Computed values

With ωB97M-V//PBE0-D3(BJ), we obtain for gaseous Mn(CF3)(CO)5 a ground-state spin multiplicity of 1.
Calculations on gaseous W(CO)(N2)⁻ (anion of: carbonyl(dinitrogen)tungsten) with ωB97M-V//ωB97X-D3(BJ) (remark: spin-contaminated) yield a ground-state spin multiplicity of 2.
With ωB97M-V//ωB97X-D3(BJ), we obtain for gaseous TiMeF2⁺ (cation of: difluoro(methyl)titanium) a ground-state spin multiplicity of 1.
With ωB97M-V//ωB97X-D3(BJ), we obtain for gaseous WS2⁻ (anion of: tungsten disulfide) a ground-state spin multiplicity of 4.
With ωB97M-V//ωB97X-D3(BJ), we obtain for gaseous WFCl⁺ (cation of: chlorofluorotungsten) a ground-state spin multiplicity of 4.
With ωB97M-V//ωB97X-D3(BJ), we obtain for gaseous FeBr⁻ (anion of: iron monobromide) a ground-state spin multiplicity of 5.
Calculations on gaseous Co(SiCl3) (name: (trichlorosilyl)cobalt) with ωB97M-V//ωB97X-D3(BJ) yield a ground-state spin multiplicity of 3.
Calculations on gaseous PtOF2⁻ (anion of: difluorooxoplatinum) with ωB97M-V//ωB97X-D3(BJ) yield a ground-state spin multiplicity of 2.
Calculations on gaseous Ga(NH2) with ωB97M-V//PBE0-D3(BJ) yield a ground-state spin multiplicity of 1.
With ωB97M-V//ωB97X-D3(BJ), we obtain for gaseous SnHBr (name: bromohydridotin) a ground-state spin multiplicity of 1.
With ωB97M-V//ωB97X-D3(BJ), we obtain for gaseous Ru(allyl)⁺ (cation of: (allyl)ruthenium) a ground-state spin multiplicity of 3.
Calculations on gaseous MoCl3(NMe2)⁺ (cation of: trichloro(dimethylamido)molybdenum) with ωB97M-V//ωB97X-D3(BJ) yield a ground-state spin multiplicity of 2.
Calculations on gaseous Co(SiCl3)(CO)2⁺ (cation of: dicarbonyl(trichlorosilyl)cobalt) with ωB97M-V//ωB97X-D3(BJ) yield a ground-state spin multiplicity of 2.
With ωB97M-V//PBE0-D3(BJ), we obtain for gaseous Co(guan)2 (guan: N,N'-diisopropyl-2-dimethylamidoguanidinato) (remark: a ground state's spin is unsure) a ground-state spin multiplicity of 4.
With ωB97M-V//PBE0-D3(BJ), we obtain for gaseous RuHF2 a ground-state spin multiplicity of 4.
Calculations on gaseous PdCl2⁺ (cation of: palladium dichloride) with ωB97M-V//ωB97X-D3(BJ) yield a ground-state spin multiplicity of 4.
With ωB97M-V//ωB97X-D3(BJ), we obtain for gaseous AlH(AsH3) (name: (arsine)hydridoaluminium) (remark: the neutral has a lower form) a ground-state spin multiplicity of 1.
Calculations on gaseous Nb(NH2)4⁺ (cation of: tetraamidoniobium) with ωB97M-V//ωB97X-D3(BJ) yield a ground-state spin multiplicity of 1.
With ωB97M-V//ωB97X-D3(BJ), we obtain for gaseous CoCp(CO)2⁺ (cation of: dicarbonyl(cyclopentadienyl)cobalt) a ground-state spin multiplicity of 2.
With ωB97M-V//ωB97X-D3(BJ), we obtain for gaseous Rh(OAc)3⁺ (cation of: tris(acetato)rhodium) a ground-state spin multiplicity of 2.
With ωB97M-V//PBE0-D3(BJ), we obtain for gaseous NbI2 a ground-state spin multiplicity of 4.
Calculations on gaseous [V(OEt)4]2 with ωB97M-V//PBE0-D3(BJ) (remark: a ground state's spin is unsure) yield a ground-state spin multiplicity of 3.
Calculations on gaseous MoCl3(PMe3)2⁻ (anion of: trichlorobis(trimethylphosphine)molybdenum) with ωB97M-V//ωB97X-D3(BJ) yield a ground-state spin multiplicity of 3.
Calculations on gaseous NiO (name: nickel monoxide) with ωB97M-V//ωB97X-D3(BJ) yield a ground-state spin multiplicity of 3.
Calculations on gaseous HfF⁻ (anion of: hafnium monofluoride) with ωB97M-V//ωB97X-D3(BJ) (remark: more diffuse functions might bind the anion more; the ion is at best metastable) yield a ground-state spin multiplicity of 3.
With ωB97M-V//ωB97X-D3(BJ), we obtain for gaseous Mo(CO)4(PH3)⁺ (cation of: tetracarbonyl(phosphine)molybdenum) a ground-state spin multiplicity of 2.
Calculations on gaseous Mo(CO)3 with ωB97M-V//PBE0-D3(BJ) yield a ground-state spin multiplicity of 1.
Calculations on gaseous ReS (name: rhenium monosulfide) with ωB97M-V//ωB97X-D3(BJ) (remark: a ground state's spin is unsure) yield a ground-state spin multiplicity of 6.
With ωB97M-V//ωB97X-D3(BJ), we obtain for gaseous Co(O2CH) (name: (formato)cobalt) a ground-state spin multiplicity of 3.
Calculations on gaseous RhBr2⁺ (cation of: rhodium dibromide) with ωB97M-V//ωB97X-D3(BJ) (remark: a ground state's spin is unsure) yield a ground-state spin multiplicity of 3.
Calculations on gaseous AsBr with ωB97M-V//PBE0-D3(BJ) yield a ground-state spin multiplicity of 3.
With ωB97M-V//ωB97X-D3(BJ), we obtain for gaseous Cu(CH3CH(CH2)NC(CH3)NCH(CH3)CH3) a ground-state spin multiplicity of 2.